Q: What does SevenNet-0 (machine-learned potential) give for AuGaAlSb3 in Imm2?
A: The GH is 8.38 GPa, the Young's modulus (Voigt–Reuss–Hill average) is 23.76 GPa, the Poisson's ratio from the Hill-averaged bulk and shear moduli is 0.417, the aggregate compressional wave velocity VP is 3.145 km s⁻¹, the S-wave velocity of the polycrystalline material is 1.183 km s⁻¹ and the Debye temperature derived from elastic moduli is 128.0 K.

Q: What does PBE give for cubic double perovskite Sr2GaTaO6 (biaxial ε∥ = +2%, (110) plane)?
A: The elastic strain energy is 9.693 meV atom⁻¹ and the mean in-plane stress (negative in compression) is 5.916 GPa.

Q: What does PBE give for indium gallium aluminum oxide (InGaAl2O6) in Cm (-1% strain applied along the [100] axis)?
A: The elastic strain energy is 0.249 meV atom⁻¹ and the uniaxial stress σ (positive in tension) is -0.534 GPa.

Q: What does PBEsol give for BiAlO3 in P63/mmc?
A: The theoretical VBM–CBM gap is 1.27 eV.

Task: estimate the SevenNet-0 (machine-learned potential) result for cadmium bismuth bromide (Cd2BiBr) in P3m1.
Answer: V/N 37.9 A^3/atom

Q: What does PBE give for ZrSnO4 in Cmmm (remark: without LO-TO splitting)?
A: The highest Γ-point phonon frequency is 725 cm^-1.

Task: estimate the PET-OMat-S (machine-learned potential) result for titanium tungsten oxide (TiWO5) in Pmn21.
Answer: bulk modulus K 158 GPa

Q: What does PET-MAD-S 1.6+D3(BJ) (machine-learned potential) give for Hg2MgZnS4 in P3m1 (P3m1 order with 10% unlike pairs)?
A: The energy measured from that of the P3m1 ordering with an unlike-pair fraction of 40% is -0.961 meV atom⁻¹.

Task: estimate the PBEsol result for MnPt2Pd9 intermetallic in P-3m1 (with the lattice vectors of MnPt2Ni9).
Answer: average nearest-neighbour interatomic distance 2.506 Å and ⟨dNN⟩ (Pd site, 12-fold coordination) 2.527 Å

Task: estimate the rev-vdW-DF2 result for tin platinum telluride (SnPtTe4) in P2/m.
Answer: V/N 29.1 A^3/atom

Q: What does revPBE give for zirconium molybdenum carbide (ZrMoC2) in P4/mmm (+2.25% strain applied along the [001] axis)?
A: The density of states within about 0.2 eV of the Fermi energy is 0.454 states/eV per atom, the ⟨vF⟩ is 5.887 10⁵ m/s, the elastic strain energy is 8.853 meV atom⁻¹ and the uniaxial stress σ (positive in tension) is 10.35 GPa.

Task: estimate the PBEsol result for titanium tantalum carbide (TiTaC2) in P4/mmm.
Answer: bulk modulus K 309 GPa